Calculated properties

| formula | symmetry | system | theory | remark | result |
|---|---|---|---|---|---|
| cubic CoAl intermetallic | Pm-3m, no. 221 | free-standing (110) nanofilm (thickness 0.8 nm), thickness: 4 atomic layers, top-side adsorbate: ordered N at 8.9 atoms/nm², temperature: 300 K, transport direction: [1-10] | r2SCAN on rescaled PBEsol geometries | not checked against measurements | ballistic conductance per width (Fermi level shifted by -0.2 eV) 5.37 G₀/nm; ballistic conductance per width (Fermi level shifted by -0.1 eV) 3.72 G₀/nm; ballistic conductance per width (Fermi level shifted by +0.1 eV) 4.52 G₀/nm; ballistic conductance per width (Fermi level shifted by +0.2 eV) 4.46 G₀/nm |
| MoSi2 | I4/mmm | free-standing 1.13 nm thick (110) film, 5 atomic layers, with 5.6 N atoms/nm² adsorbed in an ordered layer on the top face, 300 K, current along [1-10] | PBEsol on rescaled r2SCAN geometries | not checked against measurements | ballistic conductance per width 3.95 G₀/nm; ballistic conductance per cross-sectional area 0.271 ×10¹⁵ S/m²; ratio to the bulk's ballistic conductance per area 2.23; ratio to the bulk's conductivity (at the same constant relaxation time) 1.09; ratio to the clean film's ballistic conductance (along the same crystal direction) 0.666 |
| TiAl | P4/mmm | free-standing 0.7 nm thick (110) film, indices of the four-atom cell, 5 atomic layers, both faces Al-terminated, 300 K, current along [1-10] | RPBE on rescaled r2SCAN geometries | not checked against measurements; functionals differ widely on its moments | ballistic conductance per width (Fermi level shifted by -0.2 eV) 6.54 G₀/nm; ballistic conductance per width (Fermi level shifted by -0.1 eV) 6.89 G₀/nm; ballistic conductance per width (Fermi level shifted by +0.1 eV) 9.05 G₀/nm; ballistic conductance per width (Fermi level shifted by +0.2 eV) 9.28 G₀/nm |
| IrAl | Pm-3m | free-standing 1.82 nm thick (111) film, 21 atomic layers, both faces Al-terminated, 300 K, current along [10-1] | PBEsol + non-self-consistent spin-orbit coupling on rescaled r2SCAN geometries | not checked against measurements | ballistic conductance per width (Fermi level shifted by -0.2 eV) 10.1 G₀/nm; ballistic conductance per width (Fermi level shifted by -0.1 eV) 9.23 G₀/nm; ballistic conductance per width (Fermi level shifted by +0.1 eV) 7.72 G₀/nm; ballistic conductance per width (Fermi level shifted by +0.2 eV) 6.46 G₀/nm |
| tetragonal CuAl2 intermetallic | I4/mcm, no. 140 | free-standing (100) nanofilm (thickness 1.1 nm), [001] transport at 300 K, 11-atomic-layer slab with two Al-terminated surfaces, each cleaved 1.09 Å above the underlying Al layer | PBEsol on rescaled r2SCAN geometries | not checked against measurements | ballistic conductance per width (Fermi level shifted by -0.2 eV) 15.4 G₀/nm; ballistic conductance per width (Fermi level shifted by -0.1 eV) 15.5 G₀/nm; ballistic conductance per width (Fermi level shifted by +0.1 eV) 14.6 G₀/nm; ballistic conductance per width (Fermi level shifted by +0.2 eV) 14.5 G₀/nm |
| Ir | Fm-3m | free-standing 0.44 nm thick (111) film, 2 atomic layers, 300 K, current along [10-1] | PBEsol on rescaled r2SCAN geometries | not checked against measurements | ballistic conductance per width (Fermi level shifted by -0.2 eV) 13.1 G₀/nm; ballistic conductance per width (Fermi level shifted by -0.1 eV) 12.5 G₀/nm; ballistic conductance per width (Fermi level shifted by +0.1 eV) 13.0 G₀/nm; ballistic conductance per width (Fermi level shifted by +0.2 eV) 12.2 G₀/nm |
| cubic CoSi2 (cobalt silicide) | Fm-3m, no. 225 | free-standing (100) nanofilm (thickness 1.24 nm), 9 atomic layers, Si-terminated on both sides, ordered F adlayer of 7.1 atoms/nm² on the top surface, T = 300 K, transport along [001] | r2SCAN | not checked against measurements | ballistic conductance per width 12.8 G₀/nm; ballistic conductance per cross-sectional area 0.799 ×10¹⁵ S/m²; ratio to the bulk's ballistic conductance per area 1.01; ratio to the bulk's conductivity (at the same constant relaxation time) 0.759; ratio to the clean film's ballistic conductance (along the same crystal direction) 0.873 |
| cubic W | Im-3m, no. 229 | free-standing (111) nanofilm (thickness 1.83 nm), number of atomic layers: 20, T: 300 K, transport axis: [1-21] | PBEsol on rescaled r2SCAN geometries | not checked against measurements | ballistic conductance per width (Fermi level shifted by -0.2 eV) 11.4 G₀/nm; ballistic conductance per width (Fermi level shifted by -0.1 eV) 10.7 G₀/nm; ballistic conductance per width (Fermi level shifted by +0.1 eV) 8.22 G₀/nm; ballistic conductance per width (Fermi level shifted by +0.2 eV) 7.98 G₀/nm |
| NiAl | Pm-3m | free-standing 0.72 nm thick (100) film, 5 atomic layers, both faces Al-terminated, with 6.1 O atoms/nm² adsorbed in an ordered layer on the top face, 300 K, current along [011] | PBEsol on rescaled r2SCAN geometries | not checked against measurements | ballistic conductance per width (Fermi level shifted by -0.2 eV) 7.75 G₀/nm; ballistic conductance per width (Fermi level shifted by -0.1 eV) 7.79 G₀/nm; ballistic conductance per width (Fermi level shifted by +0.1 eV) 9.35 G₀/nm; ballistic conductance per width (Fermi level shifted by +0.2 eV) 9.23 G₀/nm |
| Ru | P63/mmc | free-standing 0.41 nm thick (11-20) film, 3 atomic layers, 300 K, current along [1-100] | PBEsol + non-self-consistent spin-orbit coupling on rescaled r2SCAN geometries | not checked against measurements; functionals differ widely on its moments | ballistic conductance per width 5.36 G₀/nm; ballistic conductance per cross-sectional area 1.03 ×10¹⁵ S/m²; ratio to the bulk's ballistic conductance per area 0.730; ratio to the bulk's conductivity (at the same constant relaxation time) 0.318 |
| cubic Mo | Im-3m, no. 229 | free-standing (100) nanofilm (thickness 0.63 nm), number of atomic layers: 4, T: 300 K, transport axis: [001] | r2SCAN | not checked against measurements; magnetic here, unlike the bulk, perhaps spuriously; functionals differ widely on its moments | ballistic conductance per width (Fermi level shifted by -0.2 eV) 11.0 G₀/nm; ballistic conductance per width (Fermi level shifted by -0.1 eV) 10.2 G₀/nm; ballistic conductance per width (Fermi level shifted by +0.1 eV) 9.35 G₀/nm; ballistic conductance per width (Fermi level shifted by +0.2 eV) 8.76 G₀/nm |
| cubic RuAl intermetallic | Pm-3m, no. 221 | free-standing (110) nanofilm (thickness 0.21 nm), 1 monolayer, 300 K, transport along [001] | PBEsol on rescaled r2SCAN geometries | not checked against measurements | ballistic conductance per width (Fermi level shifted by -0.2 eV) 5.03 G₀/nm; ballistic conductance per width (Fermi level shifted by -0.1 eV) 4.29 G₀/nm; ballistic conductance per width (Fermi level shifted by +0.1 eV) 3.73 G₀/nm; ballistic conductance per width (Fermi level shifted by +0.2 eV) 3.57 G₀/nm |